First-principles data

Crystal & Symmetry & Theory & Remark & ΔH$_{mix}$ relative to KNaCu$_2$Se$_2$ (P-3m1) and KLiCu$_2$Se$_2$ (P-3m1) [meV atom⁻¹] \\
\hline
Cu4 K2 Li1 Na1 Se4 & C2/m & MACE-MPA-0 (machine-learned potential) & doubtful: the cell and its end members may not have kept one structure & 20.04 \\